Calculated properties

Within GGA-PBE, orthorhombic Co2PtPd (Cmmm) (uniaxial strain ∥ [001]: +1%) is found to have a largest Pt–ligand distance in the first coordination shell of 2.707 Å and an average transverse strain of -0.271 %.
Within r2SCAN+rVV10, anti-CdI2-type dititanium oxide (+1.5% biaxial strain in (0001), no Poisson relaxation) is found to have a density of states within about 0.2 eV of the Fermi energy of 0.343 states/eV per atom.